Calculated properties

[HSE06@PBE] Sn2GeSi3N8 (space group Pm), +0.75% biaxial strain in the (001) plane: calculated band gap = 3.3 eV
[LDA] CuGaSeTe (space group I212121): formation energy = -0.3 eV per atom